We ran transition-state theory on optB88-vdW//r²SCAN+rVV10 on the reaction O-H* + HfCl4 → O-HfCl3* + HCl at a full inhibitor layer of 3-hexyne (bound by hexyne + H* → C6H11*; 2.8 per nm²), less one molecule per cell, on OH-covered wurtzite CoO(0001) (5.7 bridging OH/nm²) as a model for the native oxide on Co (1.40 nm² periodic slab, gas held at 10 Pa) (remark: not checked against measurements; from a constrained structure, not a true saddle; the products lie above the transition state; this method nearly closes the oxide's gap; with estimated vibrations) and found that its log10 of the site-normalised net rate (s⁻¹) at 150 °C, parallel reactions not considered is 1.1, its log10 of the site-normalised net rate (s⁻¹) at 250 °C, parallel reactions not considered is 3.3 and its log10 of the site-normalised net rate (s⁻¹) at 350 °C, parallel reactions not considered is 4.0.